* the reaction Mo(CH2CHCH2)Cp(CO)2* → Mo(cyclo[CCHCHCHCH])(CH2CHCH2)(CO)2* + H* on Mo(321) precovered with 1.8 CH2CHCH2 per nm², 1.67 nm² cell: rev-vdW-DF2 (remark: this method missed its lab check on clean surfaces' barriers; the layer rearranges into a higher form than its reference, and a lower one may exist; the search may have missed a lower arrangement of the layer) energy of the activated complex relative to the reactant in the gas phase -4.27 eV, ΔΔE_TS (covered − clean, each vs. gas phase) 0.49 eV